PBEsol predicts that ThFe (P21/m) has a calculated Eg of 0.0 eV.
revTPSS gives TaNiB (Pnma, orthorhombic) a calculated Eg of 0.0 eV.
r2SCAN predicts that NbMn3Ni5 (R3) has a calculated Eg of 0.0 eV.
HSE06 gives K2CaZr(C2O4)4·8H2O (I-4) a calculated Eg of 4.9 eV.
r2SCAN gives Y3MgSn2 (Pmc21) a calculated Eg of 0.0 eV.
r²SCAN+rVV10 gives silicon monoselenide (SiSe) (F222, orthorhombic) a calculated Eg of 0.4 eV.
HSE06 gives YOsO4 (P21) a calculated Eg of 2.0 eV.
r2SCAN gives AgZn5C3 (Pmc2_1, orthorhombic) a calculated Eg of 0.0 eV.
r2SCAN predicts that CoMn4FeN4 (Cmmm, orthorhombic) has a calculated Eg of 0.0 eV.
SCAN gives Be3B14 (R3m, rhombohedral) a calculated Eg of 0.0 eV.
r²SCAN+rVV10 gives BiPtS3 (P-1, triclinic) a calculated Eg of 0.4 eV.
r2SCAN gives TiTa4C4As (P6_3/mmc, hexagonal) a calculated Eg of 0.0 eV.
HSE06 gives Cs2AgAlAs2 (P4_2/m, tetragonal) a calculated Eg of 1.9 eV.
r2SCAN gives ZrSi3 (I4/mmm) a calculated Eg of 0.0 eV.
r2SCAN predicts that Cu2Fe3S3 (I-4m2) has a calculated Eg of 0.0 eV.
PBEsol predicts that LiSi2B (P4_2/nmc, tetragonal) has a calculated Eg of 1.0 eV.
r²SCAN+U+rVV10 predicts that W2MoO7 (P1) has a calculated Eg of 0.6 eV.
r2SCAN predicts that NaIn3 (Pm-3m, cubic) has a calculated Eg of 0.0 eV.
DD-r²SCANH with spin-orbit coupling predicts that Ga2Si2O7 (C2/m, monoclinic) has a calculated Eg of 7.5 eV.
r2SCAN predicts that niobium monoxide (NbO) (Pm-3m, cubic) has a calculated Eg of 0.0 eV. Experimentally, it has a band gap of 0 eV (NaCl type, a metal, no gap).
HSE06 predicts that BeAl3B6O13(OH)3 (R3m, rhombohedral) has a calculated Eg of 8.4 eV.
HSE06 predicts that cesium ruthenate (Cs2RuO4) (Pnma, orthorhombic) has a calculated Eg of 2.7 eV.
HSE06 gives Bi2ZnO6 (P4_2/mnm, tetragonal) a calculated Eg of 0.5 eV. In experiments on it, the optical gap is 1.53 eV (diffuse reflectance).
r2SCAN gives Pt3Sb (Pm-3m, cubic) a calculated Eg of 0.0 eV.